Computed values

Formula; Space group; Functional; net magnetic moment μ [Bohr magnetons per atom]
LaHfTaO₆; Cm; DFT-HSE06; 0.00
BaSr(CO₃)₂; R3m; r2SCAN+rVV10; 0.00
TiOsP2; P21/m; r2SCAN+rVV10; 0.00
KCuIO5; C2/c; DFT-r2SCAN; 0.00
MgZrS₂; P3m1; DFT-r2SCAN; 0.00
Cs₄Ag₅O₁₀; P2/m; DFT-r2SCAN; 0.05
layered LiRhO₂; -; DFT-PBE; 0.00
Rh₃Sn₂; P6̄m2; DFT-PBE; 0.00
TlTeOF₅; Cm; r2SCAN+rVV10; 0.00
Cs₃YF₆; P2₁/c; DFT-r2SCAN; 0.00
NaAgPO₄; Pccm; DFT-r2SCAN; 0.00
TiW2Al; Fm-3m; DFT-PBE; 0.00
OsSi₂P₄; Pmn2₁; DFT-r2SCAN; 0.00
Tl₂AgAlF₆; Fm3̄m; PBE0; 0.00
KBiHf2O6; R3; r2SCAN+rVV10; 0.00
CsMn₂F₆; Pmmm; r2SCAN+U; 0.00
Li₃CdGe; R3m; r2SCAN+rVV10; 0.00
alpha-sodium manganese dioxide; -; r2SCAN+rVV10; 0.00
cesium manganese iodide; P6₃/mmc; r2SCAN+U+rVV10; 0.00
Li₂HgB₂; P6̄m2; DFT-PBE; 0.00
ZrCo₄Au; F4̄3m; DFT-r2SCAN; 1.03
KMn₂SnO₆; Cmcm; DFT-PBE; 0.10
AuScF₆; P1̄; r2SCAN+rVV10; 0.00
chromium(II) sulfide; I4/mmm; r2SCAN+rVV10; 0.00